Crystal; Symmetry; Case; Functional; Remark; Result
orthorhombic TiSi₂; Cmcm, No. 63; freestanding 1.82-nm-thick (110)-oriented thin film, 32-layer slab, Si-terminated on both sides, outermost Si–Si interlayer spacing 0.40 Å before relaxation, transport along [001] at 300 K, projected onto atomic spheres; r2SCAN; -; "proportion of the total ballistic conductance G_bal in atomic plane 7 from the top (a plane of silicon) 0.6 %; proportion of the total ballistic conductance G_bal in atomic plane 8 from the top (a plane of silicon) 0.4 %; proportion of the total ballistic conductance G_bal in atomic plane 9 from the top (a plane of silicon) 0.9 %; proportion of the total ballistic conductance G_bal in atomic plane 10 from the top (a plane of titanium) 6.4 %; proportion of the total ballistic conductance G_bal in atomic plane 11 from the top (a plane of titanium) 5.6 %; proportion of the total ballistic conductance G_bal in atomic plane 12 from the top (a plane of silicon) 0.6 %"
cubic Rh; Fm-3m, No. 225; freestanding 3.08-nm-thick (111)-oriented thin film, 14 atomic layers thick, top surface covered by an ordered oxygen overlayer at 8 atoms nm⁻², T = 300 K, current ∥ [10-1], from atomic-sphere projections; r2SCAN; -; "layer-resolved ballistic conductance fraction (layer 6 from the top) 7.1 %; layer-resolved ballistic conductance fraction (layer 7 from the top) 7.0 %; layer-resolved ballistic conductance fraction (layer 8 from the top) 7.1 %; layer-resolved ballistic conductance fraction (layer 9 from the top) 7.0 %; layer-resolved ballistic conductance fraction (layer 10 from the top) 7.1 %; layer-resolved ballistic conductance fraction (layer 11 from the top) 6.9 %"
cubic OsAl; Pm-3m, No. 221; freestanding [100]-oriented nanowire, 1.47 nm in diameter,, 38 atoms/cell, cell formula Al₁₉Os₁₉, 300 K, I ∥ wire axis, site-projected within atomic spheres; r2SCAN; "magnetic here, unlike the bulk, perhaps spuriously; functionals differ widely on its moments"; ballistic conductance projected onto the under-coordinated atoms, normalised to the total 59.0 %
cubic CoSi₂; Fm-3m, No. 225; freestanding 1.24-nm-thick (100)-oriented thin film, 9 atomic layers thick, Si-terminated top and bottom, top side covered with 7.1 ordered O adatoms per nm², current in the [011] direction at 300 K, site-projected within atomic spheres; r2SCAN; magnetic here, unlike the bulk, perhaps spuriously; "proportion of the total ballistic conductance G_bal in atomic plane 6 from the top (a plane of cobalt) 17.8 %; proportion of the total ballistic conductance G_bal in atomic plane 7 from the top (a plane of silicon) 5.1 %; proportion of the total ballistic conductance G_bal in atomic plane 8 from the top (a plane of cobalt) 27.2 %; proportion of the total ballistic conductance G_bal in atomic plane 9 from the top (a plane of silicon) 13.9 %"
tetragonal MoSi₂; I4/mmm, No. 139; freestanding 2.94-nm-thick (110)-oriented thin film, 13 atomic layers thick, top surface covered by an ordered hydrogen overlayer at 5.6 atoms nm⁻², T = 300 K, current ∥ [1-1-1], from atomic-sphere projections; r2SCAN; -; "ballistic conductance projected onto layer 6 from the top (Mo + Si), normalized to the total 4.1 %; ballistic conductance projected onto layer 7 from the top (Mo + Si), normalized to the total 3.7 %; ballistic conductance projected onto layer 8 from the top (Mo + Si), normalized to the total 3.6 %; ballistic conductance projected onto layer 9 from the top (Mo + Si), normalized to the total 4.0 %; ballistic conductance projected onto layer 10 from the top (Mo + Si), normalized to the total 4.6 %; ballistic conductance projected onto layer 11 from the top (Mo + Si), normalized to the total 5.2 %"
HfSi2; Cmcm; free-standing 0.92 nm diameter [001] nanowire, 15 atoms per repeat, as Hf5Si10, 300 K, current along the wire, by projection on atomic spheres; r2SCAN; "partly reconstructed from the ideal cut; magnetic here, unlike the bulk, perhaps spuriously; very sensitive to the Fermi level"; ballistic conductance projected onto the under-coordinated atoms, normalised to the total 88.0 %
cubic Pt; Fm-3m, No. 225; freestanding 1.13-nm-thick (111)-oriented thin film, 5 atomic layers thick, top surface covered by an ordered chlorine overlayer at 7.5 atoms nm⁻², T = 300 K, current ∥ [10-1], from atomic-sphere projections; PBEsol; the adsorbed atoms are so close that they probably repel and overlap; "fraction of the ballistic conductance carried by the adsorbed Cl atoms 1.5 %; layer-resolved ballistic conductance fraction (layer 1 from the top) 16.0 %; layer-resolved ballistic conductance fraction (layer 2 from the top) 20.7 %; layer-resolved ballistic conductance fraction (layer 3 from the top) 20.7 %; layer-resolved ballistic conductance fraction (layer 4 from the top) 22.2 %; layer-resolved ballistic conductance fraction (layer 5 from the top) 18.8 %"
cubic CoSi; P2₁3, No. 198; freestanding 1.75-nm-thick (100)-oriented thin film, from projections on atom-centered spheres, film 32 atomic layers thick, both surfaces ending in Co/Si and cut 0.87 Å above the next Co/Si layer, ordered adsorption of 5.2 O atoms per nm² on the upper one, current flow at 300 K along the in-plane <100> direction that conducts better; r2SCAN; magnetic here, unlike the bulk, perhaps spuriously; "proportion of the total ballistic conductance G_bal in atomic plane 6 from the top (a plane of silicon) 0.3 %; proportion of the total ballistic conductance G_bal in atomic plane 7 from the top (a plane of silicon) 0.3 %; proportion of the total ballistic conductance G_bal in atomic plane 8 from the top (a plane of cobalt) 6.1 %; proportion of the total ballistic conductance G_bal in atomic plane 9 from the top (a plane of cobalt) 5.3 %; proportion of the total ballistic conductance G_bal in atomic plane 10 from the top (a plane of silicon) 0.3 %; proportion of the total ballistic conductance G_bal in atomic plane 11 from the top (a plane of silicon) 0.3 %"
Al3Hf; I4/mmm; free-standing 2.35 nm thick (112) film, D022 structure, 10 atomic layers, 300 K, current along [11-1], by projection on atomic spheres; r2SCAN; -; "ballistic conductance projected onto layer 1 from the top (Al + Hf), normalized to the total 16.0 %; ballistic conductance projected onto layer 2 from the top (Al + Hf), normalized to the total 8.4 %; ballistic conductance projected onto layer 3 from the top (Al + Hf), normalized to the total 8.1 %; ballistic conductance projected onto layer 4 from the top (Al + Hf), normalized to the total 8.6 %; ballistic conductance projected onto layer 5 from the top (Al + Hf), normalized to the total 8.9 %"
trigonal Ni₂Al₃; P-3m1, No. 164; freestanding [0001]-oriented nanowire, 1.06 nm in diameter,, 32 atoms/cell, cell formula Al₁₉Ni₁₃, 300 K, I ∥ wire axis, site-projected within atomic spheres; r2SCAN; -; ballistic conductance projected onto the under-coordinated atoms, normalised to the total 70.0 %
tetragonal CuAl₂; I4/mcm, No. 140; freestanding 0.8-nm-thick (100)-oriented thin film, 8-layer slab, Al-terminated on both sides, outermost Al–Al interlayer spacing 1.09 Å before relaxation, transport along [001] at 300 K, projected onto atomic spheres; r2SCAN; -; "proportion of the total ballistic conductance G_bal in atomic plane 7 from the top (a plane of aluminum) 10.3 %; proportion of the total ballistic conductance G_bal in atomic plane 8 from the top (a plane of aluminum) 8.1 %"
cubic Ni; Fm-3m, No. 225; freestanding 0.49-nm-thick (110)-oriented thin film, decomposed using atomic-sphere projections, conduction along [1-10] at 300 K, film of 4 atomic planes; PBEsol; -; "layer-resolved ballistic conductance fraction (layer 1 from the top) 26.2 %; layer-resolved ballistic conductance fraction (layer 2 from the top) 23.8 %"
hexagonal Ru; P6₃/mmc, No. 194; freestanding 1.17-nm-thick (10-10)-oriented thin film, [1-210] transport at 300 K projected on atom-centered spheres, ordered hydrogen adlayer of 8.7 atoms per nm² on top of a slab of 10 atomic layers, each face cut at a plane of ruthenium 0.78 Å above the next plane; r2SCAN; "magnetic here, unlike the bulk, perhaps spuriously; functionals differ widely on its moments"; "fraction of the ballistic conductance carried by the adsorbed H atoms 0.2 %; layer-resolved ballistic conductance fraction (layer 1 from the top) 13.9 %; layer-resolved ballistic conductance fraction (layer 2 from the top) 12.1 %; layer-resolved ballistic conductance fraction (layer 3 from the top) 9.3 %; layer-resolved ballistic conductance fraction (layer 4 from the top) 7.5 %; layer-resolved ballistic conductance fraction (layer 5 from the top) 8.7 %"
Nb; Im-3m; free-standing 1.54 nm diameter [110] nanowire, 48 atoms per repeat, 300 K, current along the wire, by projection on atomic spheres; r2SCAN; "magnetic here, unlike the bulk, perhaps spuriously; functionals differ widely on its moments; its moments gain little, and may vanish with more k-points"; ballistic conductance projected onto the under-coordinated atoms, normalised to the total 59.0 %
cubic RhAl; Pm-3m, No. 221; freestanding 0.43-nm-thick (111)-oriented thin film, conduction along [10-1] at 300 K, decomposed by atomic-sphere projection, 5 layers of atoms, each face ending in aluminum; r2SCAN; -; "proportion of the total ballistic conductance G_bal in atomic plane 1 from the top (a plane of aluminum) 10.2 %; proportion of the total ballistic conductance G_bal in atomic plane 2 from the top (a plane of rhodium) 35.7 %; proportion of the total ballistic conductance G_bal in atomic plane 3 from the top (a plane of aluminum) 8.1 %"
Co; P63/mmc; free-standing 1.19 nm thick (0001) film, 6 atomic layers, with 9.6 F atoms/nm² adsorbed in an ordered layer on the top face, 300 K, current along [11-20], by projection on atomic spheres; PBEsol; -; layer-resolved ballistic conductance fraction (layer 6 from the top) 19.6 %